crystal  system  functional  remark  quadrupole coupling C_Q of ¹⁷O [MHz]
low-density a-InGaZnO₄ (ρ = 4.75 g/cm³)  O atom (bonded to 1 Ga and 2 Zn; 3.83 Å from the defect) at interstitial H (charge -1; as H on metal; nearest metals Ga at 1.6 Å, Ga at 3.3 Å, Zn at 3.5 Å, Zn at 3.5 Å and Ga at 3.6 Å)  LAK on r2SCAN geometries  such values missed their lab check; a learned potential made the glass; usually not the lowest form at this charge; includes a lasting rearrangement of the glass  4.37